DFT results

compound & space group & theory & interlayer slip barrier per unit area [meV/Å^2] & interlayer slip barrier (harder-to-shear interface if there are two) [meV/Å^2] \\
\hline
orthorhombic germanium selenide & - & optB86b-vdW & 11.27 & 11.27 \\
Bi$_2$Pb$_3$Pd & P4/nmm & optB86b-vdW & 5.90 & 5.90 \\
Nb$_2$SiTe$_4$ & P2$_1$/c & r2SCAN+rVV10 & 2.10 & 2.10 \\
BrFNY$_2$ & P$\bar{3}$m1 & r2SCAN+D4 & 0.77 & 0.77 \\